| Compound | Symmetry | Case | Functional | Lattice thermal conductivity along c at 300 K by the Boltzmann equation in HSE06 [W/(m K)] | expt. |
|---|---|---|---|---|---|
| delafossite copper aluminum dioxide | R3̄m | temperature: 300 | HSE06 hybrid DFT | 76.34 | thermal conductivity = 3.5 W/(m K) (delafossite, 298 K, bulk material) |